First-principles data

- polar orthorhombic (Pca21) ZrO$_{2}$ with Mg on 6.25% of the cation sites and compensating vacancies on 3.12% of the O sites, one Zr$_{30}$Mg$_{2}$O$_{62}$ quasi-random supercell as a single-domain (001) film, equibiaxial strain of 0%, Voigt axes set with 1 on the long axis and 3 on the polarization vector counted from the fluorite structure: r²SCAN (remark: not checked against measurements) elastic stiffness constant C$_{44}$ 60 GPa, elastic stiffness constant C$_{55}$ 61 GPa, elastic stiffness constant C$_{66}$ 86 GPa
- polar orthorhombic (Pca21) ZrO$_{2}$ with Ba on 3.12% of the cation sites and compensating vacancies on 1.56% of the O sites, one Zr$_{31}$BaO$_{63}$ quasi-random supercell as a single-domain (111) film, equibiaxial strain of +2%, Voigt axes set with 1 on the long axis and 3 on the polarization vector counted from the fluorite structure: r²SCAN+rVV10 (remark: not checked against measurements) elastic stiffness constant C$_{44}$ 77 GPa, elastic stiffness constant C$_{55}$ 64 GPa, elastic stiffness constant C$_{66}$ 95 GPa
- polar orthorhombic (Pca21) HfO$_{2}$ with Ba on 9.38% of the cation sites and compensating vacancies on 4.69% of the O sites, cell and ions relaxed to zero stress, single Hf$_{29}$Ba$_{3}$O$_{61}$ SQS cell, single-domain state, 1 along the long axis, 3 along P measured from the fluorite phase: PBEsol (remark: not checked against measurements; a more distorted form of the stress-free polar phase is lower) elastic stiffness constant C$_{44}$ 75 GPa, elastic stiffness constant C$_{55}$ 69 GPa, elastic stiffness constant C$_{66}$ 95 GPa
- ZrO$_{2}$:Ce (Pca2₁, Ce on 12.5% of cation sites), one Zr$_{28}$Ce$_{4}$O$_{64}$ quasi-random supercell as a single-domain (001) film, equibiaxial strain of 0%, Voigt axes set with 1 on the long axis and 3 on the polarization vector counted from the fluorite structure: r²SCAN (remark: not checked against measurements) elastic stiffness constant C$_{44}$ 79 GPa, elastic stiffness constant C$_{55}$ 72 GPa, elastic stiffness constant C$_{66}$ 105 GPa
- polar orthorhombic (Pca21) ZrO2 with Y on 6.25% of the cation sites, Ge on 3.12% of the cation sites and compensating vacancies on 1.56% of the O sites, stress-free, one quasi-random Zr29Y2GeO63 cell, single domain, axis 1 the long one and 3 along the polarization as counted from fluorite: LDA (remark: not checked against measurements) elastic stiffness constant C$_{44}$ 67 GPa, elastic stiffness constant C$_{55}$ 65 GPa, elastic stiffness constant C$_{66}$ 108 GPa
- o-HfO$_{2}$ (Pca21) with 6.25 cation % Sr filled layer by layer into adjacent cation planes stacked along [001] and compensating vacancies at 3.12% of the O positions, fully relaxed Hf$_{30}$Sr$_{2}$O$_{62}$ supercell, single-domain, x_1 along the long axis and x_3 along P, with P referenced to fluorite: r²SCAN+rVV10 (remark: not checked against measurements) elastic stiffness constant C$_{44}$ 85 GPa, elastic stiffness constant C$_{55}$ 79 GPa, elastic stiffness constant C$_{66}$ 111 GPa
- polar orthorhombic (Pca21) HfO2 with Y on 6.25% of the cation sites and compensating vacancies on 1.56% of the O sites, (111) film at +1% biaxial strain, one quasi-random Hf30Y2O63 cell, single domain, axis 1 the long one and 3 along the polarization as counted from fluorite: r²SCAN+rVV10 (remark: not checked against measurements) elastic stiffness constant C$_{44}$ 89 GPa, elastic stiffness constant C$_{55}$ 78 GPa, elastic stiffness constant C$_{66}$ 118 GPa
- HfO$_{2}$:Ce (Pca2₁, Ce on 6.25% of cation sites), cell and ions relaxed to zero stress, single Hf$_{30}$Ce$_{2}$O$_{64}$ SQS cell, single-domain state, 1 along the long axis, 3 along P measured from the fluorite phase: LDA (remark: not checked against measurements) elastic stiffness constant C$_{44}$ 93 GPa, elastic stiffness constant C$_{55}$ 96 GPa, elastic stiffness constant C$_{66}$ 136 GPa
- polar orthorhombic (Pca21) HfO$_{2}$ with La on 18.8% of the cation sites and compensating vacancies on 4.69% of the O sites, cell and ions relaxed to zero stress, single Hf$_{26}$La$_{6}$O$_{61}$ SQS cell, single-domain state, 1 along the long axis, 3 along P measured from the fluorite phase: LDA (remark: not checked against measurements; the polar phase is strongly distorted) elastic stiffness constant C$_{44}$ 80 GPa, elastic stiffness constant C$_{55}$ 74 GPa, elastic stiffness constant C$_{66}$ 76 GPa
- La- and Ta-codoped o-Hf$_{0.5}$Zr$_{0.5}$O$_{2}$ (Pca2₁), La at 3.12% and Ta at 3.12% of the cation sublattice, cell and ions relaxed to zero stress, single Hf$_{15}$Zr$_{15}$LaTaO$_{64}$ SQS cell, single-domain state, 1 along the long axis, 3 along P measured from the fluorite phase: HSE06 (remark: not checked against measurements) elastic stiffness constant C$_{44}$ 92 GPa, elastic stiffness constant C$_{55}$ 81 GPa, elastic stiffness constant C$_{66}$ 123 GPa
- HfO$_{2}$:Ce (Pca2₁, Ce on 6.25% of cation sites), one Hf$_{30}$Ce$_{2}$O$_{64}$ quasi-random supercell as a single-domain (111) film, equibiaxial strain of -2%, Voigt axes set with 1 on the long axis and 3 on the polarization vector counted from the fluorite structure: r²SCAN+rVV10 (remark: not checked against measurements) elastic stiffness constant C$_{44}$ 98 GPa, elastic stiffness constant C$_{55}$ 102 GPa, elastic stiffness constant C$_{66}$ 142 GPa
- polar orthorhombic (Pca21) Hf$_{0.5}$Zr$_{0.5}$O$_{2}$ with Mg on 3.12% of the cation sites and compensating vacancies on 1.56% of the O sites, one Zr$_{16}$Hf$_{15}$MgO$_{63}$ quasi-random supercell as a single-domain (001) film, equibiaxial strain of 0%, Voigt axes set with 1 on the long axis and 3 on the polarization vector counted from the fluorite structure: PBEsol (remark: not checked against measurements) elastic stiffness constant C$_{44}$ 80 GPa, elastic stiffness constant C$_{55}$ 80 GPa, elastic stiffness constant C$_{66}$ 116 GPa
- polar orthorhombic (Pca21) Hf$_{0.5}$Zr$_{0.5}$O$_{2}$ with Fe on 6.25% of the cation sites and compensating vacancies on 1.56% of the O sites, cell and ions relaxed to zero stress, single Hf$_{15}$Zr$_{15}$Fe$_{2}$O$_{63}$ SQS cell, single-domain state, 1 along the long axis, 3 along P measured from the fluorite phase: r²SCAN (remark: not checked against measurements) elastic stiffness constant C$_{44}$ 79 GPa, elastic stiffness constant C$_{55}$ 72 GPa, elastic stiffness constant C$_{66}$ 111 GPa
- polar orthorhombic (Pca21) ZrO$_{2}$ with Al on 18.8% of the cation sites and compensating vacancies on 4.69% of the O sites, cell and ions relaxed to zero stress, single Zr$_{26}$Al$_{6}$O$_{61}$ SQS cell, single-domain state, 1 along the long axis, 3 along P measured from the fluorite phase: LDA (remark: not checked against measurements; the polar phase is strongly distorted) elastic stiffness constant C$_{44}$ 47 GPa, elastic stiffness constant C$_{55}$ 53 GPa, elastic stiffness constant C$_{66}$ 80 GPa
- polar orthorhombic (Pca21) HfO2 with Y on 6.25% of the cation sites and Ta on 6.25% of the cation sites, (001) film at +2% biaxial strain, one quasi-random Hf28Y2Ta2O64 cell, single domain, axis 1 the long one and 3 along the polarization as counted from fluorite: r²SCAN (remark: not checked against measurements) elastic stiffness constant C$_{44}$ 87 GPa, elastic stiffness constant C$_{55}$ 59 GPa, elastic stiffness constant C$_{66}$ 101 GPa
- HfO$_{2}$:Ti (Pca2₁, Ti on 12.5% of cation sites), one Hf$_{28}$Ti$_{4}$O$_{64}$ quasi-random supercell as a single-domain (001) film, equibiaxial strain of -2%, Voigt axes set with 1 on the long axis and 3 on the polarization vector counted from the fluorite structure: LDA (remark: not checked against measurements) elastic stiffness constant C$_{44}$ 95 GPa, elastic stiffness constant C$_{55}$ 108 GPa, elastic stiffness constant C$_{66}$ 158 GPa